EtCOOH adsorbed on bare NiSi(010), in the setting Pnma, whose b is the shortest axis (coverage 0.89 per nm², intact) was studied in r2SCAN+rVV10 (remark: the thin slab distorts; the surface is metastable, as it has a lower form; at best metastable, as a reacted form is lower in r2SCAN+rVV10; a bond of the surface opens), where its total Bader charge summed over the adsorbate atoms, net of nuclear charge equals -1.43 e and its change in surface work function due to the adsorbate equals -0.26 eV.
Within RPBE, Co at the Ir Σ11 (113) symmetric tilt GB with [1-10] tilt axis (fcc) (area per solute atom of 0.86 nm²) (remark: only its sign in r2SCAN was checked against measurements) is found to have a solute-induced change in the work of separation per solute atom in the Rice-Wang model, solute staying where cleavage leaves it (negative = embrittling) of -0.07 eV.
Within HSE06-D3(BJ)//r2SCAN+rVV10, the etch step (*Ge)(*GeH)(*Si)Si(OH) + HBr(g) → (*Ge)(*GeH)SiBr(OH) + *SiH (HBr breaking the Si-Si back bond) on OH/H-terminated Si0.5Ge0.5(100) (OH on Si and H on Ge in each dimer, alternating sides of the row) (Si site, nearest neighbors before the step: O 1.66 Å, Si 2.36 Å, Ge 2.40 Å, Ge 2.47 Å, bond broken: 2.36 Å, cell area: 1.22 nm²) (remark: r2SCAN+rVV10 missed its lab check on barriers; a lower path may exist; one random arrangement of the alloy; other bonds change too) is found to have an activation energy Ea with respect to the adsorbed reactant state of 1.26 eV, a transition-state energy minus the sum of the isolated reactant energies of 0.76 eV and an energy barrier for the reverse reaction of 1.39 eV.
Within r2SCAN+rVV10, the reaction Hf(NO3)4 → HfN4O12* (with its ring open) at a full inhibitor layer of acetic acid (bound by AcOH → C2H3O2* + ½ H2; 7.4 per nm²) on W (110), bare (in-plane cell area 1.48 nm²) (remark: an unconfirmed saddle; its electronic state is in doubt; other bonds change too; the inhibitors move aside, over an unknown barrier) is found to have an atoms-in-molecules (AIM) charge of the reacting O atom at the transition state of -0.85 e and an atoms-in-molecules (AIM) charge of the reacting N atom at the transition state of 0.30 e.
Within DFT (r2SCAN), Ge on Ti's site in C54 TiSi2 (Fddd) (remark: not checked against measurements) is found to have a V_rel of 5.2 Å3, a slope of the defect formation energy versus biaxial strain in the (001) plane (tensile positive) of -2 meV/% and a dE_f/dε (uniaxial stress ∥ [100], tensile ε > 0) of 32 meV/%.
Within rev-vdW-DF2//PBE0-D3(BJ), the gas-phase reaction CF3CHCHC(CF3)O → CF2CCHC(CF3)O + HF (remark: not checked against measurements) is found to have an enthalpy of reaction at 298 K of 169.8 kJ/mol.
Within harmonic transition-state theory on RPBE//rev-vdW-DF2, the reaction Ru(chd)(CO)3* → Ru(CO)3* + chd* on Ru(0001) precovered with 7.5 NH per nm² (1.59 nm² cell, chd: 1,3-cyclohexadiene) (remark: only an estimate, as no saddle converged; may be too fast, as any rise to the separated fragments isn't counted) is found to have a log₁₀ of the reaction probability per gas-surface collision at 300 °C, without blocking by the layer of -15.1.
Within optB88-vdW//rev-vdW-DF2, the reaction SiHBr3* → SiBr3* + H* on Si-terminated tetragonal WSi2(112) (remark: not checked against measurements) is found to have a reaction energy for separately adsorbed reactants and products of -1.36 eV.